[HSE06-D3(BJ)//r2SCAN+rVV10] LaCl3 (10-10), reaction La* + 3 Cl* + C2H6(g) → La vacancy + LaCl2(C2H5)(g) + HCl(g) at a top La atom (originally bonded to 8 Cl), 1.96 nm² surface cell (remark: r2SCAN+rVV10 missed its lab check on which materials etch): overall reaction energy per atom removed = 7.67 eV
[HSE06-D3(BJ)//r2SCAN+rVV10] HfF4 (-111), reaction Hf* + 4 F* + SiCl4(g) → Hf vacancy + HfF3Cl(g) + SiFCl3(g) at a top Hf atom (originally bonded to 6 F), 1.78 nm² surface cell (remark: r2SCAN+rVV10 missed its lab check on which materials etch): overall reaction energy per atom removed = 2.48 eV
[rev-vdW-DF2//r2SCAN+rVV10] SnF4 (001), reaction Sn* + 4 F* + 2 HCOOH(g) → Sn vacancy + SnF2(HCOO)2(g) + 2 HF(g) at a top Sn atom (originally bonded to 6 F), 1.65 nm² surface cell (remark: r2SCAN+rVV10 missed its lab check on which materials etch): overall reaction energy per atom removed = 2.82 eV
[HSE06-D3(BJ)//r2SCAN+rVV10] PbF2 (β polymorph), (111) surface, reaction Pb* + 2 F* + 2 HBr(g) → Pb vacancy + PbBr2(g) + 2 HF(g) at a top Pb atom (originally bonded to 7 F), 1.35 nm² surface cell (remark: r2SCAN+rVV10 missed its lab check on which materials etch; may include a rearrangement of the surface; the vacancy's form may be peculiar to r2SCAN+rVV10): overall reaction energy per atom removed = 1.76 eV